Computed values

- cubic HfN [Fm-3m], Al-for-N substitution: PBEsol on r2SCAN geometries (remark: not checked against measurements) solution energy of Al relative to bulk Al and N2 8.57 eV
- hexagonal Re [P6_3/mmc], H interstitial defect, H absorbed from H2 gas into its preferred site, coordinated to 6 Re: PBEsol on rescaled r2SCAN geometries solution energy E_sol excluding zero-point energy -0.05 eV, solution energy with zero-point vibrational energy (ZPVE) evaluated at the r2SCAN level -0.01 eV
- orthorhombic Si2Ti [Fddd], Nb-for-Ti substitution, rich limits from the elemental reference phases or the onset of spontaneous vacancy formation, neglecting secondary compound phases: optB86b-vdW on r2SCAN geometries (remark: not checked against measurements) solution energy of Nb under Ti-rich conditions, relative to bulk Nb -0.01 eV, solution energy of Nb under Si-rich conditions, relative to bulk Nb -1.66 eV
- amorphous SiO2 of ordinary density, built by bond switching, one Ar atom, at one cell's lowest site, centred 3.25 Å from the nearest atom of the undisturbed glass, closest contact Ar to O 3.27 Å: PBE0-D3(BJ) on r2SCAN+rVV10 geometries (remark: not checked against measurements; the glass is a bond-switching model) dissolution energy (referenced to the free gas, negative if favorable) -0.25 eV
- hexagonal CMo [P-6m2], Al-for-C substitution: RPBE on r2SCAN geometries (remark: not checked against measurements) E_sol(Al), μ_Al = E_bulk(Al), μC = E(diamond) 5.19 eV
- an extra Y atom in hydrogenated amorphous silicon carbonitride (SiCN:H) with 39% H, charge +1, Fermi level at mid-gap, mean over cells' lowest sites: PBEsol on r2SCAN geometries (remark: not checked against measurements; the glass is a bond-switching model) E_sol (ref. bulk Y) -0.81 eV, solution energy referenced to the isolated Y atom -5.42 eV
- interstitial Cu in amorphous Si2N2O, charge state +1, EF at midgap, averaged over the lowest-energy site of each cell: HSE06 on r2SCAN geometries (remark: not checked against measurements; a learned potential made the glass; the guest binds to a flaw of the glass in some cells) solution energy referenced to the isolated Cu atom -1.85 eV
- cubic AlNi [Pm-3m], nitrogen trapped by the nickel vacancy, N coordinated by 1 Ni and 4 Al, vacancy formation energy included, N from NH3 releasing H2, removed Ni referenced to elemental Ni: PBEsol on rescaled r2SCAN geometries (remark: not checked against measurements) solution energy E_sol excluding zero-point energy 2.72 eV, solution energy with zero-point vibrational energy (ZPVE) evaluated at the r2SCAN level 2.30 eV
- cubic Au [Fm-3m], one oxygen atom captured by a single vacancy, relative to the vacancy-free host, O adjacent to 3 Au, H2O as O source and H2 as by-product: PBEsol on rescaled r2SCAN geometries (remark: not checked against measurements) solution energy E_sol excluding zero-point energy 4.00 eV, solution energy with zero-point vibrational energy (ZPVE) evaluated at the r2SCAN level 3.75 eV
- WSi2 [I4/mmm], Mg on W's site: PBEsol on r2SCAN geometries (remark: not checked against measurements; may not be converged with the cell's size) Mg impurity formation energy, referenced to bulk Mg and bulk W 2.97 eV
- Si22C22O33H66 model of organosilicate glass (SiCOH) with a methyl-to-silicon ratio of 1, one HF molecule, deepest energy well in a single cell, centered 1.72 Å from the closest atom of the undisturbed matrix, with a closest contact of 1.62 Å between H and O: r2SCAN on r2SCAN+rVV10 geometries (remark: not checked against measurements; the glass is a bond-switching model) dissolution energy (referenced to the free gas, negative if favorable) -0.40 eV
- amorphous Si40O70 cell representing SiOₓ at x = 1.75, one H2O molecule, deepest energy well in a single cell, centered 2.71 Å from the closest atom of the undisturbed matrix, with a closest contact of 2.06 Å between H and O: PBE0-D3(BJ) on r2SCAN+rVV10 geometries (remark: not checked against measurements; the glass is a bond-switching model) dissolution energy (referenced to the free gas, negative if favorable) -0.59 eV